With HSE06 on r2SCAN geometries, we obtain for an O atom (bonded to 2 In and 1 Ga; 2.69 Å from the defect) at an O vacancy holding one H (charge +1; as H on metal; the missing O was bonded to 1 In, 1 Ga and 2 Zn; nearest metals Ga at 1.9 Å, Zn at 2.0 Å, In at 2.3 Å, Zn at 2.6 Å and Ga at 3.5 Å) in low-density non-crystalline InGaZnO4 (mass density 5.53 g/cm³) (remark: such values missed their lab check; a learned potential made the glass) a ¹⁷O quadrupole coupling C_Q (eQV_zz/h) of 4.79 MHz.

With r2SCAN+rVV10, we obtain for the reaction O-H* + (O)2SiH(NMe2)* → (O)3SiH* + HNMe2 (later ligand exchange; following O-H* + SiH(NMe2)3 → O-SiH(NMe2)2* + HNMe2 and then O-H* + O-SiH(NMe2)2* → (O)2SiH(NMe2)* + HNMe2; the grafted Si is bonded to two O of the surface) on amorphous SiO2 with 4.1 OH per nm² (1.45 nm² cell) (remark: not checked against measurements; one patch of a glass that a learned potential made) a reaction energy to separated products at the most favorable site found of 1.05 eV.

With r2SCAN on PBEsol geometries, we obtain for randomly placed Si atoms on Nb sites in NbSi2 in P6222 (12.2 per 100 lattice sites, or 37% of the Nb sites) (remark: the lattice partly rebuilt itself on relaxing) an approximate relative contribution of niobium to the PDOS at E_F of 61 % and an approximate relative contribution of silicon to the PDOS at E_F of 39 %.

Calculations on a-In-Ga-Zn-O (In:Ga:Zn = 1:1:4) containing an H_i defect (Fermi level at the conduction band minimum, against ½H2) with r²SCAN (remark: a learned potential made the glass; not checked against measurements) yield an inter-sample standard deviation of the defect formation energy at its most stable site, charge +1 of 0.12 eV and a standard deviation across samples of the formation energy at the most stable site in charge state -1 (hydride only for charge -1) of 0.22 eV.

Calculations on tetragonal (P42/nmc) ZrO2 with Ti on 6.25% of the cation sites (clamped to the polar phase's (111) plane at -2% biaxial strain, in its own lowest orientation, one quasi-random Zr30Ti2O64 cell) with LDA (remark: the same calculation in r2SCAN+rVV10 missed its lab check) yield an energy relative to the polar orthorhombic Pca2_1 film of -13.4 meV per formula unit.

Calculations on a vacancy of C next to a vacancy of Si in 4H-SiC in P63mc (4H polytype, charge 0, spin 1, on the hexagonal site of Si and the quasi-cubic site of C, about Cs symmetry, nucleus: C with 4 Si at 1.88 to 1.91 Å, 2.97 Å from the atom with the most spin, mean of 2 alike) with HSE (remark: the ground state is unsure) yield a ¹³C hyperfine A-tensor eigenvalue closest to zero of 4.85 MHz, an intermediate-magnitude principal value of the ¹³C hyperfine tensor of 4.97 MHz, a ¹³C hyperfine principal value A_zz (largest in magnitude) of 9.55 MHz and a part of the ¹³C hyperfine constant a_iso due to core-electron spin polarization of -1.45 MHz.

With PBEsol on r2SCAN+rVV10 geometries, we obtain for a free-standing rutile (P42/mnm) TiO2(100) slab with 5 cation layers (bare) (remark: not checked against measurements) a γ_surf (mean of both faces) of 0.85 J m-2 and an unsigned vacuum potential jump ΔV_vac between opposite faces of 0.00 eV.

With LC-ωPBE-D3(BJ)/SMD//B3LYP-D4, we obtain for the aqueous cleavage of the B-O bond of B(OH)2-OSi(OH)3 (a cluster model of borosilicate glass) by HF2⁻ with NH4⁺ (3 further explicit waters, etchant at 1 mol/L, its parts already together, associative path) (remark: this method missed its lab check) a Gibbs free energy of association of the separated reactants into the reactant complex at 25 °C of 18.3 kJ/mol, a ΔG‡(TS1) vs. separated reactants (B–F formation, 25 °C) of 41.7 kJ/mol, a free energy of intermediate 1 (adduct) at 25 °C with respect to the separated reactants of 14.9 kJ/mol, a G_rel of the 2nd TS (2 H transfers, T = 25 °C, zero at isolated reactants) of 25.4 kJ/mol, a ΔG of the second intermediate vs. separated reactants (adduct, 25 °C) of 25.2 kJ/mol and a Gibbs free energy of TS3 (B-O bond cleavage) relative to the separated reactants at 25 °C of 45.4 kJ/mol.